Simulation summary

When AgScBaS2Se in Cmcm, #63 is calculated with HSE06 hybrid DFT, the calculated minimum vertical band gap is 2.089 eV.